Calculated properties

r²SCAN+rVV10 predicts that the ZnSiBi2 (213) surface [No. 122] has a γ_surf of 0.65 J/m^2.
r2SCAN predicts that the ZnNiTh2Ge2 (111) surface [No. 25] has a γ_surf of 1.29 J/m^2.
r²SCAN+rVV10 gives the (010) surface of Ba(C6H4O2N)(NO3) [No. 2] a γ_surf of 0.22 J/m^2.
PBEsol gives the (110) surface of Li4RuH5 [I4/m] a γ_surf of 0.57 J/m^2.
r2SCAN predicts that the InFeMn7Nb3 (01-11) surface [No. 156] has a γ_surf of 2.12 J/m^2.
r2SCAN predicts that the La2BaO4 (100) surface [No. 227] has a γ_surf of 0.84 J/m^2.
r2SCAN predicts that the FeMnB (20-1) surface [No. 12] has a γ_surf of 2.44 J/m^2.
r2SCAN gives the Rh7Tb3Si4 (11-2) surface [No. 12] a γ_surf of 1.82 J/m^2.